Calculations on P63/mmc Co(0001) on F-43m InSb(111)A with r2SCAN+rVV10 (remark: this method failed a lab check: work of separation) yield an interface separation energy of 2.00 J/m².
With r2SCAN+rVV10, we obtain for a film of hexagonal Zr(10-10) on cubic SrO(100) (remark: this method failed a lab check: work of separation) an interface separation energy of 1.32 J/m².
Calculations on P63mc ZnS(10-10) [4H polytype] on I41/amd CaCrO4(100) with r2SCAN+rVV10 yield an interface separation energy of 0.537 J/m², a smallest cross-interface atomic separation of 2.02 Å and an interface dipole potential step ΔV of 0.417 eV.
Calculations on P4/nmm SnO(001) on I-4 Cu2ZnSnS4(001), fit 2 with r2SCAN+rVV10 yield an interface separation energy of 0.578 J/m², a smallest cross-interface atomic separation of 2.64 Å and an interface dipole potential step ΔV of -0.767 eV.
Calculations on a film of cubic ZnS(100) on tetragonal SrO2(001) with r2SCAN+rVV10 yield an interface separation energy of 0.449 J/m², a smallest cross-interface atomic separation of 2.14 Å and an interface dipole potential step ΔV of 1.42 eV.
With r2SCAN+rVV10, we obtain for a film of rhombohedral Bi2Se3(0001) on orthorhombic Bi2S3(100) an interface separation energy of 0.250 J/m², a smallest cross-interface atomic separation of 3.23 Å and an interface dipole potential step ΔV of -0.00818 eV.
Calculations on I4/mcm Fe2B(001) on I41/a CaMoO4(001) with r2SCAN+rVV10 (remark: this method failed a lab check: work of separation) yield an interface separation energy of 1.23 J/m².
With r2SCAN+rVV10, we obtain for a film of trigonal NiTe2(0001) on monoclinic MoTe2(001) an interface separation energy of 0.370 J/m², a smallest cross-interface atomic separation of 3.57 Å and a contact potential difference Φ(NiTe2) − Φ(MoTe2) of -0.106 eV.
Calculations on the Hf(0001)–HfO2(100) (polar orthorhombic hafnia structure) interface with r2SCAN+rVV10 (remark: this method failed a lab check: a work of adhesion's change between two substrates) yield a work of interfacial separation per unit area of 2.50 J/m², a work of adhesion (capped at twice the metal surface energy) of 2.50 J/m² and a wetting angle of 81.1 degrees.
With r2SCAN+rVV10, we obtain for a film of cubic Si(110) on rhombohedral TlErS2(0001) an interface separation energy of 0.493 J/m², a smallest cross-interface atomic separation of 2.59 Å and an interface dipole potential step ΔV of 1.17 eV.
Calculations on a film of hexagonal YCo5(0001) on TiSi2(010) (Cmcm) with r2SCAN+rVV10 yield an interface separation energy of 4.68 J/m², a smallest cross-interface atomic separation of 2.24 Å and a contact potential difference Φ(YCo5) − Φ(TiSi2) of -0.860 eV.
With r2SCAN+rVV10, we obtain for a film of orthorhombic Ca2Ge(011) on cubic Xe(110) an interface separation energy of 0.130 J/m², a smallest cross-interface atomic separation of 3.48 Å and an interface dipole potential step ΔV of 0.522 eV.
Calculations on Pm-3m Ca3SnO(110) on F-43m InP(110) with r2SCAN+rVV10 yield an interface separation energy of 1.01 J/m², a smallest cross-interface atomic separation of 2.72 Å and an interface dipole potential step ΔV of -2.06 eV.
Calculations on Fm-3m Cu(111) on P-3m1 SiTe2(10-10), fit 4 with r2SCAN+rVV10 yield an interface separation energy of 1.29 J/m² and a smallest cross-interface atomic separation of 2.37 Å.
With r2SCAN+rVV10, we obtain for a film of tetragonal CdZnTe2(112) [zincblende (110)] on orthorhombic KAuO2(010) an interface separation energy of 0.255 J/m², a smallest cross-interface atomic separation of 3.46 Å and an interface dipole potential step ΔV of 1.05 eV.
With r2SCAN+rVV10, we obtain for a film of orthorhombic Ga(100) on rhombohedral Ti2O3(0001) an interface separation energy of 1.65 J/m², a smallest cross-interface atomic separation of 2.56 Å and a contact potential difference Φ(Ga) − Φ(Ti2O3) of 0.949 eV.
With r2SCAN+rVV10, we obtain for a film of cubic LaAlO3(110) on cubic NbFeSb(110) an interface separation energy of 1.24 J/m², a smallest cross-interface atomic separation of 1.99 Å and an interface dipole potential step ΔV of -0.0794 eV.
With r2SCAN+rVV10, we obtain for the Bi(0001)–Ta-terminated TaN(0001) (tungsten carbide structure) interface a work of interfacial separation per unit area of 1.71 J/m², a work of adhesion (capped at twice the metal surface energy) of 0.622 J/m², a wetting angle of 0 degrees and an equilibrium interface separation deq of 2.59 Å.
Calculations on Pnma GeS(001) on F-43m TiCoSb(110) with r2SCAN+rVV10 yield an interface separation energy of 1.57 J/m², a smallest cross-interface atomic separation of 2.20 Å and an interface dipole potential step ΔV of 0.447 eV.
Calculations on a film of cubic Na(110) on SiC(110) (F-43m) with r2SCAN+rVV10 (remark: this method failed a lab check: work of separation) yield an interface separation energy of 1.22 J/m².
With r2SCAN+rVV10, we obtain for a film of monoclinic LaVO4(001) on monoclinic Ta2O5(111) an interface separation energy of 1.34 J/m², a smallest cross-interface atomic separation of 2.02 Å and an interface dipole potential step ΔV of -0.816 eV.
Calculations on a film of orthorhombic LaYO3(100) on hexagonal MoSe2(0001), fit 2 with r2SCAN+rVV10 yield an interface separation energy of 0.456 J/m², a smallest cross-interface atomic separation of 3.02 Å and an interface dipole potential step ΔV of -0.161 eV.
With r2SCAN+rVV10, we obtain for a film of hexagonal TiB2(10-11) on hexagonal NbN(10-10), fit 2 an interface separation energy of 2.83 J/m², a smallest cross-interface atomic separation of 1.51 Å and a contact potential difference Φ(TiB2) − Φ(NbN) of -1.03 eV.
Calculations on the Ni(001)–TiO2(101) (rutile structure) interface with r2SCAN+rVV10 (remark: this method failed a lab check: a work of adhesion's change between two substrates) yield a work of interfacial separation per unit area of 1.81 J/m², a work of adhesion (capped at twice the metal surface energy) of 1.81 J/m² and a wetting angle of 112 degrees. Measurements on Ni on TiO2 find a work of adhesion of 1.76 J/m² (liquid metal, sessile drop).
Calculations on a film of cubic ErMg(100) on cubic LaCd(100) with r2SCAN+rVV10 yield an interface separation energy of 2.22 J/m², a smallest cross-interface atomic separation of 2.89 Å and a contact potential difference Φ(ErMg) − Φ(LaCd) of -0.835 eV.
With r2SCAN+rVV10, we obtain for a film of trigonal Mg3Sb2(0001) on cubic GaAs(111)B, fit 2 an interface separation energy of 1.21 J/m², a smallest cross-interface atomic separation of 2.60 Å and an interface dipole potential step ΔV of -1.23 eV.
With r2SCAN+rVV10, we obtain for a film of trigonal Sb2Te(0001) on hexagonal Sr3GaN3(0001) (remark: this method failed a lab check: work of separation) an interface separation energy of 0.610 J/m².
Calculations on the TiN(001)–Al2O3(11−20) (corundum structure) interface with r2SCAN+rVV10 (remark: this method failed a lab check: a work of adhesion's change between two substrates) yield a work of interfacial separation per unit area of 0.930 J/m², a work of adhesion (capped at twice the metal surface energy) of 0.934 J/m² and a wetting angle of 118 degrees.
With r2SCAN+rVV10, we obtain for a film of cubic YZn(111) on W(111) (Im-3m), fit 3 an interface separation energy of 3.76 J/m², a smallest cross-interface atomic separation of 2.64 Å and a contact potential difference Φ(YZn) − Φ(W) of -0.596 eV.
Calculations on a film of trigonal NiTe2(0001) on cubic SrPd2(111) with r2SCAN+rVV10 yield an interface separation energy of 1.54 J/m², a smallest cross-interface atomic separation of 2.50 Å and a contact potential difference Φ(NiTe2) − Φ(SrPd2) of 1.77 eV.
With r2SCAN+rVV10, we obtain for P42/mnm MgF2(100) on P63/mmc MoTe2(0001) an interface separation energy of 0.244 J/m², a smallest cross-interface atomic separation of 3.30 Å and an interface dipole potential step ΔV of 0.318 eV.
With r2SCAN+rVV10, we obtain for P-1 HfZrO4(101) [baddeleyite (-101)] on Immm Sr2PdO3(001) an interface separation energy of 1.13 J/m², a smallest cross-interface atomic separation of 2.09 Å and an interface dipole potential step ΔV of 2.11 eV.